First-principles data

O-vacancy defect near the interface of an amorphous SiO₂ film on amorphous InGaZnO₄, 5.9 Å into the amorphous SiO2 from interface 2, total charge 0, reaction: Si-Si + H2 → Si-H + H-Si by RPBE (remark: one path at one site in one model; may include a change elsewhere in the stack; not checked against measurements) → IS energy referenced to the separated reactants, neutral site and gas-phase H₂ 0.21 eV, transition-state energy, ETS, with the bare neutral site and H₂ in the gas phase as the energy zero 2.84 eV, formation energy of the final state from the neutral site and gas-phase H₂ 1.03 eV
O-vacancy defect near the interface of an amorphous HfO₂ film on amorphous InGaZn₄O₇, 0.6 Å into the amorphous InGaZn4O7 from interface 1, total charge 0, reaction: the O vacancy + H2 → 2 H on its cations by hybrid DFT (HSE06) (remark: one path at one site in one model; the H2 is bound to the site; the reactants have a lower arrangement; not checked against measurements) → IS energy referenced to the separated reactants, neutral site and gas-phase H₂ 1.29 eV
near-interface regular Zn–O bond, a-Al₂O₃ on a-InGaZn₄O₇, 0.1 Å into the amorphous InGaZn4O7 from interface 2, total charge 0, reaction: Zn-O + H2 → Zn-H + H-O by r2SCAN+rVV10 (remark: one path at one site in one model; not checked against measurements) → IS energy referenced to the separated reactants, neutral site and gas-phase H₂ 0.49 eV, transition-state energy, ETS, with the bare neutral site and H₂ in the gas phase as the energy zero 1.40 eV, formation energy of the final state from the neutral site and gas-phase H₂ 0.44 eV
near-interface regular Ga–O bond, a-Al₂O₃ on a-InGa₃Zn₂O₈, 0.9 Å into the amorphous InGa3Zn2O8 from interface 2, total charge 0, reaction: Ga-O + H2 → Ga-H + H-O by DFT (r2SCAN) (remark: one path at one site in one model; not checked against measurements) → IS energy referenced to the separated reactants, neutral site and gas-phase H₂ 0.55 eV, transition-state energy, ETS, with the bare neutral site and H₂ in the gas phase as the energy zero 1.51 eV, formation energy of the final state from the neutral site and gas-phase H₂ 1.22 eV